DFT results

NiAu2Bi4 (R-3m) was studied in r2SCAN+rVV10, where its N_3d(EF) of Ni in states/(eV·Ni atom) equals 0.57, its N_5d(EF) of Au in states/(eV·Au atom) equals 0.12, its N_6s(EF) of Bi in states/(eV·Bi atom) equals 0.033 and its N_6p(EF) of Bi in states/(eV·Bi atom) equals 0.60. Au1 La8 Pd5 (I-4, No. 82) was studied in DFT-r2SCAN, where its N_5d(EF) of La in states/(eV·La atom) equals 1.27, its N_4f(EF) of La in states/(eV·La atom) equals 0.16, its N_4d(EF) of Pd in states/(eV·Pd atom) equals 0.13 and its N_5d(EF) of Au in states/(eV·Au atom) equals 0.074. Within r2SCAN+rVV10, Ta2 Te6 W1 (C2/m, No. 12) is found to have a N_5d(EF) of Ta in states/(eV·Ta atom) of 0.38, a N_5d(EF) of W in states/(eV·W atom) of 0.43, a N_5s(EF) of Te in states/(eV·Te atom) of 0.006 and a N_5p(EF) of Te in states/(eV·Te atom) of 0.19. Bi2 In5 (C2/m, No. 12) was studied in r2SCAN+rVV10, where its N_5s(EF) of In in states/(eV·In atom) equals 0.11, its N_5p(EF) of In in states/(eV·In atom) equals 0.29, its N_6s(EF) of Bi in states/(eV·Bi atom) equals 0.044 and its N_6p(EF) of Bi in states/(eV·Bi atom) equals 0.47. La2 Pt4 Sc3 (P2_1/c, No. 14) was studied in DFT-r2SCAN, where its N_5d(EF) of La in states/(eV·La atom) equals 0.97, its N_4f(EF) of La in states/(eV·La atom) equals 0.13, its N_3d(EF) of Sc in states/(eV·Sc atom) equals 0.91 and its N_5d(EF) of Pt in states/(eV·Pt atom) equals 0.12. Within DFT-r2SCAN, ScNbP (Pnma) is found to have a N_3d(EF) of Sc in states/(eV·Sc atom) of 0.54, a N_4d(EF) of Nb in states/(eV·Nb atom) of 0.55 and a N_3p(EF) of P in states/(eV·P atom) of 0.059. Ir1 Sc4 Zn3 (P4/mmm, No. 123) was studied in DFT-r2SCAN, where its N_3d(EF) of Sc in states/(eV·Sc atom) equals 0.90, its N_5d(EF) of Ir in states/(eV·Ir atom) equals 0.40 and its N_3d(EF) of Zn in states/(eV·Zn atom) equals 0.020. Within DFT-r2SCAN, In3 Mg1 Pt2 (Pmc2_1, No. 26) is found to have a N_5d(EF) of Pt in states/(eV·Pt atom) of 0.16, a N_5s(EF) of In in states/(eV·In atom) of 0.061 and a N_5p(EF) of In in states/(eV·In atom) of 0.25. Within DFT-r2SCAN, B1 Ba1 Ge1 Rh3 (Cmcm, No. 63) is found to have a N_5d(EF) of Ba in states/(eV·Ba atom) of 0.14, a N_4d(EF) of Rh in states/(eV·Rh atom) of 0.37, a N_4s(EF) of Ge in states/(eV·Ge atom) of 0.029, a N_4p(EF) of Ge in states/(eV·Ge atom) of 0.29 and a N_2p(EF) of B in states/(eV·B atom) of 0.16. Bi3 La4 Se1 (P2/c, No. 13) was studied in r2SCAN+rVV10, where its N_5d(EF) of La in states/(eV·La atom) equals 0.47, its N_4f(EF) of La in states/(eV·La atom) equals 0.080, its N_6s(EF) of Bi in states/(eV·Bi atom) equals 0.002, its N_6p(EF) of Bi in states/(eV·Bi atom) equals 0.084 and its N_4p(EF) of Se in states/(eV·Se atom) equals 0.036. Ir4 La8 Rh1 (R-3m, No. 166) was studied in DFT-r2SCAN, where its N_5d(EF) of La in states/(eV·La atom) equals 0.75, its N_4f(EF) of La in states/(eV·La atom) equals 0.066, its N_4d(EF) of Rh in states/(eV·Rh atom) equals 0.16 and its N_5d(EF) of Ir in states/(eV·Ir atom) equals 0.11. Within DFT-r2SCAN, Bi3 O5 (C2/m, No. 12) is found to have a N_6s(EF) of Bi in states/(eV·Bi atom) of 0.062, a N_6p(EF) of Bi in states/(eV·Bi atom) of 0.019 and a N_2p(EF) of O in states/(eV·O atom) of 0.093.